DFT results

When the potassium cadmium phosphide K₄CdP₂ [No. 166] is calculated with DFT-LDA, the average volume per atom is 33 Å³/atom. We ran GGA-PBEsol on W2VSi6 [C2/m] and found that its average volume per atom is 13 Å³/atom.